PBEsol gives ordered Hf<sub>0.25</sub>Zr<sub>0.5</sub>Ti<sub>0.25</sub>O<sub>2</sub> (#121) (remark: without LO-TO splitting) a highest zone-center phonon frequency of 733 cm-1.

PBEsol gives LaAu<sub>2</sub>Si<sub>2</sub> (#69) a density of states within about 0.4 eV of the Fermi level of 0.267 states/eV per atom and a highest zone-centre vibration of the computed cell of 420.6 cm⁻¹.

PBEsol gives Zr2AgCu (P4mm) an elastic constant C13 of 106.3 GPa, an elastic constant C33 of 168.5 GPa, an elastic constant C44 of 71.97 GPa, a Poisson's ratio (Hill average) of 0.317, a longitudinal speed of sound in a polycrystal of 4.891 km/s and a transverse speed of sound in a polycrystal of 2.534 km/s.

PBEsol predicts that RuBiSe (#14) has a lowest optical phonon at the zone centre (negative if imaginary) of 69.50 cm⁻¹.

rVV10 gives ZrS<sub>2</sub>Br<sub>2</sub> (#12) a hole mass (harmonic mean over directions) of 2.140 m_e, a shear modulus (Hill average) of 11.82 GPa, a Young's modulus (Hill average) of 30.38 GPa and a Poisson's ratio (Hill average) of 0.285.

r²SCAN gives Cs2SnBrI3 (Immm) a computed band gap of 1.1 eV.

r²SCAN predicts that SiC (#24) has a lowest optical phonon at the zone centre (negative if imaginary) of 252.0 cm⁻¹.

PBEsol gives Sn2Ge5Si (P3m1) a lowest optical phonon at the zone centre (negative if imaginary) of 39.62 cm⁻¹.